DFT results

r²SCAN+rVV10 gives CrSAt in Pmmn a closest Cr–S contact distance of 2.39 angstrom and a closest Cr–At contact distance of 2.80 angstrom. DFT-r2SCAN predicts that Rh5SnGe in P4/mmm has a volume-normalised absorption cross-section of a small spherical particle in water over 400–700 nm of 13 μm²/μm³ and a volume-normalised absorption cross-section of a small spherical particle in water over 700–1350 nm of 4.1 μm²/μm³. r²SCAN+rVV10 gives C₁₂H₁₀N₂PtS₂ in #15 a Pugh's ratio B/G of 2.62, a longitudinal speed of sound of 2.72 km/s, a shear wave velocity of 1.37 km/s, an average speed of sound of 1.54 km/s, a θ_Debye of 207 K and a theoretical minimum κL of 0.62 W/mK. DFT-r2SCAN predicts that AgZn2AlS4 in I-42m has a mean net atomic charge of Ag from Bader analysis of 0.41 e, a mean net atomic charge of Zn from Bader analysis of 0.98 e, a mean net atomic charge of Al from Bader analysis of 2.35 e and a mean net atomic charge of S from Bader analysis of -1.18 e. DFT-r2SCAN gives VRu2Pd in P4/mmm an optical dielectric constant (real part, 633 nm) of -11 and an ε2 at 633 nm of 54. DFT-r2SCAN gives LiCoSe2 in P-3m1 a hole effective mass in the ab plane of 0.83 m₀ and a hole eff. mass (c direction) of 0.59 m₀. DFT-r2SCAN predicts that Ta2Co3 in Fdd2 has a computed bandgap energy of 0.00 eV. DFT-HSE06 predicts that ScBa₃As₃ in #14 has a computed bandgap energy of 1.94 eV. r²SCAN+rVV10 predicts that CaSe₄Br₆ in #2 has a conduction-band density-of-states effective mass of 3.0 m₀, a conduction-band effective DOS at 300 K of 1.3e+20 per cm³, an energy distance from the lowest conduction band to the next of 0.06 eV, a hole eff. mass of 1.7 m₀, a density of states effective mass of holes of 2.8 m₀ and an effective valence band density of states (300 K) of 1.2e+20 per cm³. DFT-r2SCAN predicts that ordered Mg₂PdGe₀.₅Si₀.₅ in #187 has a closest Pd–Ge contact distance of 2.50 angstrom, a closest Pd–Si contact distance of 2.50 angstrom and a first-neighbor distance r(Mg–Mg) of 2.81 angstrom. DFT-r2SCAN predicts that Sn₃AlAg₁₂ in #123 has a reflectance at 450 nm of 59 %, a reflectance at 550 nm of 72 %, a reflectance at 633 nm of 85 % and a reflectance at 650 nm of 86 %. r²SCAN+U gives Mn2SnO4 in Imma an effective valence band density of states (300 K) of 3.1e+20 per cm³, a separation of the two highest valence bands in the VBM spin channel of 0.11 eV and a ΔE to VB top of opposite spin of 1.12 eV.